{"compound": "orthorhombic Y₂IrO₆", "space_group": "P2₁2₁2₁", "system": "(101) surface", "method": "r²SCAN", "r2SCAN-calculated energy of nondissociative adsorption of H₂ [eV]": -0.19}
{"compound": "tetragonal MnGaAl₂", "space_group": "P4₂/mnm", "method": "r²SCAN", "net spin moment [μB/atom]": 0.00}
{"compound": "tetragonal Cu₂GaBS₄", "space_group": "I4̄", "method": "r²SCAN", "net spin moment [μB/atom]": 0.00}
{"compound": "AgGa24B7N32", "space_group": "P1", "method": "r2SCANh", "remark": "the magnetic order is undecided", "net spin moment [μB/atom]": 0.03}
{"compound": "Ba2SrTeO6", "space_group": "R-3", "method": "HSE06, of the electrons alone, at long wavelengths", "birefringence Δn": 0.011, "refraction index": 1.868}
{"compound": "pyrite-type magnesium dioxide", "system": "face: (1 1 1)", "method": "r2SCAN, with faces that a learned potential relaxed and DFT didn't", "E_f (5 nm NP, from slabs relaxed by MLIP, not DFT) [eV per atom]": -1.795}
{"compound": "cubic Pm₂MgSe₄", "space_group": "Fd3̄m", "method": "r2SCAN+rVV10", "rigidity modulus [GPa]": 19, "tensile modulus [GPa]": 51}
{"compound": "L12 Pt₃In", "space_group": "Pm3̄m", "method": "r²SCAN", "density [g/cm³]": 17.97, "energy relative to competing phases [meV/atom]": -38, "E_coh [eV per atom]": 5.29, "DOS at E_F [per eV per atom]": 0.78, "experimental value": "density 18.33 g/cm³ (yixunite)"}
{"compound": "orthorhombic Y₂Mg₃In₃", "space_group": "Pmmm", "method": "r2SCAN+rVV10", "rigidity modulus [GPa]": 39, "tensile modulus [GPa]": 96}
{"compound": "rhombohedral SrCaHf₇O₁₆", "space_group": "R3", "method": "r²SCAN", "density [g/cm³]": 8.78, "energy relative to competing phases [meV/atom]": 5, "E_coh [eV per atom]": 7.49}
{"compound": "Cd5TeS4", "space_group": "I-4", "method": "r2SCAN+rVV10", "bulk modulus K [GPa]": 58}
{"compound": "Ag2ZnSnS4", "space_group": "Pc", "method": "HSE06", "atomic volume [Å^3/atom]": 23.4}